DFT results

RbRuS2 (space group C2/c); HSE06; largest absolute integrated magnetization in any Ru atomic sphere: 1.25 μB
Cu₁₂Mo₃O₃₆S₅ (space group Pm); HSE06; largest absolute integrated magnetization in any Cu atomic sphere: 0.78 μB; largest absolute integrated magnetization in any O atomic sphere: 0.14 μB